Within HSE06 on r2SCAN+rVV10 geometries, ZrO2 (polar orthorhombic Pca2₁) doped with La on 6.25% of the cation sublattice and charge-balanced by vacancies on 1.56% of O sites ((111) film, +2% epitaxial strain, one Zr30La2O63 SQS supercell) (remark: not checked against measurements) is found to have a calculated band gap (counting any defect levels) of 4.94 eV. a cluster of 6 Nb atoms on a MoSe2 monolayer (lowest-energy geometry found, no chemical reaction with the support) was studied in GGA-PBEsol (remark: the same calculation in r2SCAN+rVV10 missed its lab check; the program warned about an electronic state), where its energy required to detach a single atom from the cluster onto the bare surface as an isolated adatom equals 3.58 eV and its cohesive energy per atom of the adsorbed cluster, including its bonding to the surface, vs. free atoms (positive = bound) equals 5.38 eV. Br substituting for Se (Br(Se)) in Ge4SeS3 [P-1] (ordered alloy) was studied in DD-RSH-CAM (remark: this charge state isn't settled), where its minimum Br–Ge interatomic distance in charge state -1 equals 2.53 Å and its bromine displacement from the lattice site in the -1 charge state equals 0.09 Å. the dissociation of adsorbed Mo((CH3)3CN)2Cl2 into Mo((CH3)3CN)Cl2* plus (CH3)3CN* on molybdenum ((110) facet) preloaded with 24.0 B per square nanometre (slab cell with a surface area of 1.75 nm²) was studied in harmonic transition-state theory on r2SCAN+rVV10//rev-vdW-DF2 (remark: the same calculation in rev-vdW-DF2 missed its lab check on clean surfaces' barriers; an adsorbed state may be short-lived; the barrier may be far too high, as the path may not begin at the reactant's lowest pose; the search may have missed a lower arrangement of the layer; may be too fast, as any rise to the separated fragments isn't counted), where its lg(k_fwd/s⁻¹) at 200 °C equals -9.0, its lg(k_fwd/s⁻¹) at 300 °C equals -4.6 and its lg(k_fwd/s⁻¹) at 400 °C equals -1.5. Ge-Si bond breaking by acid hydrolysis (H3O⁺, aqueous) in the GeH2(OH)-SiH3 cluster model of SiGe (explicit solvation by 3 further H2O, 1 mol dm⁻³ etchant, associative mechanism as an alternative to the lowest route found) was studied in LC-ωPBE-D3(BJ)/SMD//B3LYP-D4 (remark: this method missed its lab check; rough, as a constrained structure stands in for a saddle; probably too high, as the hydronium must stay beside the bond; ωB97M-V's barriers for Ge and SiGe are far above those from measured etch rates), where its Δ‡G at 25 °C (greatest increase from the reactants or any preceding local minimum) equals 212.5 kJ/mol. HfO2 (polar orthorhombic Pca2₁) doped with Sc on 12.5% of the cation sublattice and charge-balanced by vacancies on 3.12% of O sites ((001)-oriented film at +2% biaxial strain, single Hf28Sc4O62 special quasirandom structure, lowest unconstrained polarization-switching path found for 32 formula units) was studied in DFT-LDA (remark: not checked against measurements; the path passes a structure below both polar states), where its ΔE_sw (switching barrier) equals 24.3 meV per formula unit. Ti on Hf's site next to a vacancy of O in HfSiO4 [I41/amd] (charge -1, spin 1/2, about Cs symmetry, nucleus: O with 1 Si at 1.61 Å, 1 Ti at 2.13 Å and 1 Hf at 2.20 Å, 2.13 Å from the atom with the most spin, mean of 2 alike) was studied in r2SCAN on HSE06 geometries (remark: in a test radical the isotropic part was over 25% off the all-electron value), where its a_iso(¹⁷O) equals 2.17 MHz and its ¹⁷O anisotropic HFCC A_aniso (A∥ = A_iso + 2A_aniso) equals -1.89 MHz. Within optB88-vdW//rev-vdW-DF2, Si-terminated HfSi(210) (lattice constants b < c < a) with adsorbed SiH3SiHSiH3 (remark: the same calculation in rev-vdW-DF2 missed its lab check) is found to have an E_f (vs. SiH4(g), H2(g)) of -1.96 eV. Within ωB97M-V//ωB97X-D3(BJ), the reactant complex of the gas-phase abstraction MoOCl3 + SiCl3 → MoOCl2 + SiCl4 (triplet) (remark: not checked against measurements) is found to have an enthalpy relative to the separated reactants at 298 K of -51.2 kJ/mol. Within rev-vdW-DF2, Zr(CH3O)(MeCp) adsorbed on Al-terminated D023-ZrAl3(110) is found to have a net adsorbate charge (Bader partitioning of the electron density) of 0.06 e, a ΔΦ_ads at an area of 1.47 nm² per adsorbate of -0.54 eV and a maximum harmonic vibrational wavenumber of the adsorbate of 3153 cm⁻¹. Within r2SCAN meta-GGA, interstitial Mn at the 90° Shockley partial in Si [Fd-3m] (Burgers vector 1/6⟨112⟩, line along ⟨110⟩, glide plane (111), core structure: glide set, with the single-period reconstruction, one defect per 15.4 Å of line) (remark: not checked against measurements) is found to have a (+1/0) transition level above the bulk valence band maximum for the defect at the dislocation core of 0.32 eV, a charge transition level ε(+2/+1) in the bulk, relative to the VBM of 0.04 eV and a charge transition level ε(+1/0) in the bulk, relative to the VBM of 0.47 eV. Within GGA-PBEsol, diffusion of the interstitial O along the coincidence interface of Al3Sc(111) with Si-terminated 3C-SiC(111) (commensurate 4:13 interface supercell, rotated 13.9°, SiC strained 4.1%/4.1%) (remark: the same calculation in r2SCAN missed its lab check; an idealized interface) is found to have a defect segregation energy with respect to bulk Al3Sc (negative = bound) of -1.33 eV. the reaction Ti(N(CH3)2)2Cl* → Ti(N(CH3)2)Cl* + N(CH3)2* on N/Ti-terminated TiN(100) was studied in r2SCAN+rVV10//rev-vdW-DF2 (remark: this method puts whole depositions too far uphill), where its Δ_rE for separately adsorbed species equals 0.83 eV. Within r2SCAN meta-GGA, a defect pair of Sc substituting for Hf and Mg substituting for Hf (Sc(Hf)–Mg(Hf)) in HfZrO4 [Pc] (ferroelectric orthorhombic phase with alternating (001) planes of Hf and Zr, q = -1) (remark: such values missed their lab check) is found to have an O 1s binding-energy shift from the defect-free crystal in the initial-state approximation (average of 2 atoms 3.0 Å from the defect center) of -0.50 eV, an initial-state O 1s core-level binding energy shift relative to the pristine crystal for an atom 3.1 Å from the defect center of -0.15 eV, an initial-state O 1s core-level binding energy shift relative to the pristine crystal for an atom 3.8 Å from the defect center of -0.56 eV, an oxygen 1s initial-state core-level shift (CLS) in binding energy with respect to the pristine crystal, for the one atom with the lower value among 2 inequivalent types 4.0 Å from the center of the defect of -0.34 eV, an initial-state O 1s core-level binding energy shift relative to the pristine crystal for an atom 4.0 Å from the defect center (higher value of 2 inequivalent site types at that distance) of -0.19 eV and an initial-state O 1s core-level binding energy shift relative to the pristine crystal for an atom 4.1 Å from the defect center of -0.50 eV. Within HSE06 hybrid DFT, an interstitial Pd atom (Pd(i)) in cubic ZnS (remark: a lower state may be missing; a further charge may be stable; this method missed its lab check) is found to have a lowest stable charge state of 0.00 e. Within ωB97M-V/SMD//B3LYP-D4 with no outer waters, the aqueous [Hf(C2O4)3(H2O)2]²⁻ ion (square antiprismatic, singlet, ligand bound by 6 carboxyl O; ligand, in any protonation state: oxalate) is found to have a highest occupied molecular orbital (HOMO) energy of -9.878 eV, an orbital energy of the possibly diffuse LUMO of 0.667 eV, an implicit solvation energy of -779.3 kJ/mol and a dipole moment about the center of mass of 18.66 D. Within rev-vdW-DF2 on r2SCAN+rVV10 geometries, one Ne atom in SnO2 in the amorphous state (at one cell's bottleneck, in a ring of 5 Sn and 5 O atoms, centred 1.67 Å from the nearest atom of the undisturbed glass, closest contact Ne to O 2.22 Å) (remark: not checked against measurements; a learned potential made the glass) is found to have an E_a for permeation (highest transition state on the easiest route through the glass vs. the free gas) of 2.04 eV and an E_a for diffusion (highest transition state on the easiest route through the glass vs. the most stable site) of 1.71 eV. the reaction ScCp2Cl* → ScCp2* + Cl* on Sc/Si-terminated ScSi(010) (axes c < a < b) was studied in rev-vdW-DF2 (remark: this method missed its lab check), where its activation energy (E_a) relative to the adsorbed reactant state equals 0.27 eV and its E_TS − E(gas-phase reactant) equals -2.19 eV. Within GGA-PBEsol, P42/nmc-phase Hf0.5Zr0.5O2 whose cation sites are 18.8% Cr and whose O sites are 4.69% vacant, the vacancies compensating the dopant (relaxed lattice parameters and positions (zero stress), one Hf13Zr13Cr6O61 SQS, no configurational averaging) (remark: the same calculation in r2SCAN+rVV10 missed its lab check; the tetragonal cell is distorted, and is tetragonal only on average; an electronic state is unsure) is found to have an energy difference from the polar Pca2_1 phase, E − E(Pca2_1) of 1.5 meV per formula unit. The etch step *YF2 + HF(g) → *YF2-F + H (on 1 O) (HF splitting its H-F bond) on fluorinated bixbyite Y2O3(111), with 9.3 F per nm² (site Y initially bonded to O at 2.20, 2.22, 2.28, 2.33 Å and F at 2.29, 2.38 Å, 1.94 nm² cell) was studied in r2SCAN+rVV10 (remark: the surface has many forms, and lower ones may exist), where its Δμ_⊥ per cell (initial surface → adsorbed products, outward positive) equals -0.35 e Å. the aqueous oxidation of the Si-Ge bond in Si(GeH3)2(OH)-GeH3, a cluster model of SiGe, by peracetic acid with HF (microsolvated by 3 additional waters, 1 M etchant with its components preassociated, oxidation via a stepwise route) was studied in r2SCAN-D4/SMD//B3LYP-D4 (remark: this method missed its lab check; ωB97M-V's barriers for Ge and SiGe are far above those from measured etch rates), where its Δ‡G at 25 °C (greatest increase from the reactants or any preceding local minimum) equals 65.5 kJ/mol and its lg(k/s⁻¹) per bond from Eyring theory at 25 °C and c(preassociated etchant) = 1 mol/L equals 1.3. Within r2SCAN molecular dynamics, one impact of a neutral 50 eV Ar atom on bare W(110) (incident at 55° from the normal, on a line that passes 1.26 Å from W at the top and 1.01 Å from W at the top, slab at 0 K, depths below the host's highest atom, negative above it) (remark: one trajectory, not a mean) is found to have a potential energy change at 0.8 fs of -0.03 eV, a potential energy change at 5 fs of -0.02 eV, a potential energy change at 9.2 fs of 0.01 eV, a potential energy change at 13.4 fs of 0.10 eV, a potential energy change at 17.6 fs of 0.46 eV and a potential energy change at 21.8 fs of 1.23 eV. the complex between the products Rh(NH2)2F4 and HF of the gas-phase Rh(NH2)F5 + NH3 protolysis (spin multiplicity 2) was studied in PW6B95-D3(BJ)//ωB97X-D3(BJ) (remark: not checked against measurements; spin-contaminated), where its enthalpy relative to the separated reactants at 298 K equals -181.5 kJ/mol. Within r2SCAN on HSE06 geometries, Si on Ga's site next to a vacancy of Ga in zinc-blende GaP [F-43m] (charge -1, spin 1/2, about C1 symmetry, nucleus: P with 4 Ga at 2.36 to 2.38 Å, 3.84 Å from the atom with the most spin, the lower in isotropic coupling's size of 2 such) is found to have a site spin magnetisation (Voronoi-cell integration) of 0.042 electrons. a shorted capacitor of wurtzite AlN (0001) between Ru(0001) electrodes (8 cation planes thick, hcp Ru strained to fit the film, abrupt single-domain model, with 1/3 N removed for each outermost cation at its top interface, at the bottom electrode) was studied in PBEsol on r2SCAN+rVV10 geometries (remark: the same calculation in r2SCAN+rVV10 missed its lab check; a band edge may be pinned at the Fermi level; includes any change in the interface's bonding), where its ferroelectric modulation of the electron barrier height (polarisation away from minus towards the electrode) equals -0.25 eV. Within RPBE ΔSCF on r2SCAN+rVV10 geometries, an F atom (bonded to C; F-C 1.35 Å; one of 2 alike) of intact adsorbed hexafluorobutadiene on distorted, bare (100) slab of cubic TaN (at a coverage of 0.65/nm²) (remark: not checked against measurements; the thin slab distorts; the surface is metastable, as it has a lower form; the slab is probably too thin, so it may be 0.4 eV off; at best metastable, as a reacted form is lower) is found to have a ΔE_B(F 1s) + Φ(adsorbate-free surface), relative to gaseous C4F6 F bonded to C at 1.35 Å of -3.18 eV. Within HSE06-D3(BJ)//r2SCAN+rVV10, the reaction SiCl3* → SiCl2* + Cl* (further dissociation; following Si2Cl6 → SiCl3* + SiCl3*; the grafted Si is bonded to one O of the surface; SiCl3 = trichlorosilyl) on bare anatase TiO2(101) (1.16 nm² cell) (remark: not checked against measurements; its electronic state is in doubt; other bonds change too) is found to have an activation energy relative to the initial point of the path of 1.62 eV and a barrier for the reverse reaction of 1.66 eV. Within HISS, an In vacancy near the interface of HfO2 on In-terminated InAs(001) (3.5 Å into the InAs from interface 2, the lower cation-terminated (001) face of InAs against HfO2, at a site bonded to 4 As) (remark: one site in one model; the defect moves or rebonds away from this site; not converged with the cell's size; the same calculation in HSE06 missed its lab check) is found to have a U_eff = E(q+1) + E(q−1) − 2E(q) at q = 0 of -0.73 eV. a single Fe adatom on bare RuAl(110) was studied in r2SCAN+rVV10 (remark: this method missed its lab check on metal adatoms; the program warned about an electronic state; the slab's magnetism may be an artefact), where its adsorption energy relative to the free atom (negative = bound) equals -4.162 eV. A Ga atom (bonded to 5 O; 2.90 Å from the defect) at interstitial H (charge -1; as a hydroxyl; nearest metals Ga at 2.4 Å, Ga at 2.5 Å, Ga at 2.7 Å, Ga at 2.9 Å and Ga at 3.2 Å) in Ga2O3 in the amorphous state was studied in r2SCAN meta-GGA (remark: such values missed their lab check; a learned potential made the glass; metals trap two of the electrons; includes a lasting rearrangement of the glass), where its nuclear quadrupole coupling constant C_Q of ⁷¹Ga equals -15.4 MHz and its asymmetry η_Q of the quadrupole coupling tensor equals 0.47. An O atom (of a hydroxyl; neighbours Ga at 1.92 Å (which has 4 O), Zn at 2.17 Å (4 O), In at 2.19 Å (6 O); H at 0.989 Å; 0.99 Å from the defect) at interstitial H (charge +1; as a hydroxyl; nearest metals Ga at 2.4 Å, Zn at 2.6 Å, Ga at 2.6 Å, In at 2.7 Å and In at 2.7 Å) in amorphous InGaZnO4 (cooled at 270 K/ps) (1 eV broadening, energy scale calibrated to ZnO's measured peak) was studied in r2SCAN with half a core hole (remark: not checked against measurements; a learned potential made the glass), where its O K-edge XANES peak height (absolute cross section, peak 1 of 3) equals 0.96 Mb, its oxygen K-edge photoabsorption cross section at peak 2 of 3 equals 1.18 Mb and its O K-edge XANES intensity at the top of peak 3 of 3 (as a cross section) equals 0.61 Mb. Ge-O bond breaking by acid hydrolysis (H3O⁺, aqueous) in the Ge(OH)-OGeOH cluster model of GeO (second alternative to the lowest reaction path found, via an associative mechanism, 3 extra explicit waters, c(etchant) = 1 mol/L) was studied in LC-ωPBE-D3(BJ)/SMD//B3LYP-D4 (remark: this method missed its lab check), where its Δ‡G at 25 °C (greatest increase from the reactants or any preceding local minimum) equals 32.0 kJ/mol.